LaCu3 (Pnma) / r2SCAN meta-GGA / free-carrier plasma frequency 2.36 eV / rms electron group velocity at EF 2.76 ×10⁵ m/s / ρλ 27.3 ×10⁻¹⁶ Ω m² / smallest principal plasma frequency 2.24 eV / largest principal value of ωp 2.55 eV / resistivity–mean free path product along the best axis 23.9 ×10⁻¹⁶ Ω m²
LiNH2SO3 (Pca21) / r2SCAN meta-GGA / energy offset between the first and second valence bands 0.00 eV
Sr2AgGa2 (Amm2) / r2SCAN meta-GGA / Vzz(Ag) 15.1 ×10²¹ V/m² / EFG asymmetry (Ag) 0.09
SmZn (Pm-3m) / r2SCAN meta-GGA / wavelength at the reflectance minimum 400 nm / reflectivity at the dip wavelength 49 %
Ba5Rh2 (C2/c) / r2SCAN meta-GGA / C46 0.3 GPa
SrFe3Cl12 (R3c) / r2SCAN+U+rVV10 / Fermi-level density of states 0.57 per eV per atom
WRuB4 (P-6m2) / r2SCAN meta-GGA / free-carrier plasma frequency 5.10 eV / rms electron group velocity at EF 5.32 ×10⁵ m/s / ρλ 10.7 ×10⁻¹⁶ Ω m² / smallest principal plasma frequency 3.68 eV / largest principal value of ωp 7.14 eV / resistivity–mean free path product along the best axis 6.03 ×10⁻¹⁶ Ω m²
La5Ru2Ir (I4/mcm), 193Ir Mössbauer spectrum / r2SCAN meta-GGA / isomer shift at Ir nuclei with respect to a metallic Ir absorber 1.81 mm/s
Rb2TaCl6 (I4/mmm) / r2SCAN+rVV10 shifted to the HSE06 gap / real part of the refractive index at 589 nm with the electric field perpendicular to c 1.85 / nc(589 nm) 1.86
PdV2S5 (C2/m) / r2SCAN meta-GGA / nearest-neighbour Pd–S distance 2.32 angstrom / nearest-neighbour V–S distance 2.34 angstrom
IrGa2 (Cmcm) / r2SCAN meta-GGA / E_f -0.50 eV atom⁻¹
LaAgTeS (R-3m) / r2SCAN+rVV10 shifted to the HSE06 gap / computed offset of the absorption onset above the band gap 0.19 eV / direct absorption onset at α = 10 μm⁻¹ 2.92 eV / direct contribution to the absorption coefficient at 589 nm 0.00 per μm / ideal PCE at 0.5 μm absorber thickness (direct transitions only) 9.4 %
HfIrCu (Cmcm) / r2SCAN meta-GGA / average volume per atom 16.1 Å3/atom
Ni6Cu2N (Fm-3m) / r2SCAN meta-GGA / nickel 3d density of states at the Fermi energy per eV per nickel atom 0.74 / copper 3d density of states at the Fermi energy per eV per copper atom 0.34 / nitrogen 2p density of states at the Fermi energy per eV per nitrogen atom 0.27
Dy2PtAl6Si4 (R-3m) / r2SCAN meta-GGA / average imaginary part of the interband relative permittivity (800–2500 nm) 18
Pd8AuGe2 (Immm) / r2SCAN meta-GGA / Vzz(Ge) 3.39 ×10²¹ V/m² / EFG asymmetry (Ge) 0.81 / absolute value of the nuclear quadrupole coupling constant of germanium 16.0 MHz / highest zero-field quadrupole resonance frequency of the Ge nuclei 2.53 MHz
EuAl4 (I4/mmm), 151Eu Mössbauer spectrum / r2SCAN meta-GGA / Eu Mössbauer isomer shift with respect to EuF3 -9.7 mm/s / e²qQ for Eu 4.74 mm/s / Vzz(Eu) 3.77 ×10²¹ V/m² / EFG asymmetry (Eu) 0.00
Sc3Hg4Cd (R-3m) / r2SCAN meta-GGA / CIELAB lightness L* 78 / a* coordinate in CIELAB color space 0.00 / b* value 4 / CIELAB chroma 4
C5H8N10 (P21) / r2SCAN+rVV10 / average C Bader charge 0.99 e / average H Bader charge 0.46 e / average N Bader charge -0.86 e
SrBiO2Cl (Cmcm) / r2SCAN meta-GGA / Vzz(Cl) -1.31 ×10²¹ V/m² / EFG asymmetry (Cl) 0.00 / absolute value of the nuclear quadrupole coupling constant of chlorine 2.58 MHz / highest zero-field quadrupole resonance frequency of the Cl nuclei 1.29 MHz
K2Au2PaTe4 (C2/m) / r2SCAN+rVV10 / magnetic moment per atom 0.00 μB/atom
Sr4Ca3Zn2 (C2/m) / r2SCAN meta-GGA / free-carrier plasma frequency 2.36 eV / rms electron group velocity at EF 3.48 ×10⁵ m/s / ρλ 33.7 ×10⁻¹⁶ Ω m² / smallest principal plasma frequency 2.03 eV / largest principal value of ωp 2.60 eV / resistivity–mean free path product along the best axis 29.7 ×10⁻¹⁶ Ω m²
LaMgAu4Sn2 (R-3m) / r2SCAN meta-GGA / resistivity–mean free path product along the worst axis 27.0 ×10⁻¹⁶ Ω m²
Sr2Sn2Bi (P4/mbm) / r2SCAN+rVV10 / 5s orbital population per Sn atom (occupied states) 1.6 / Sn 5s-band center vs. EF (occupied states) -7.09 eV / 5p orbital population per Sn atom (occupied states) 3.4 / Sn 5p-band center vs. EF (occupied states) -1.89 eV / 6s orbital population per Bi atom (occupied states) 1.9 / Bi 6s-band center vs. EF (occupied states) -10.84 eV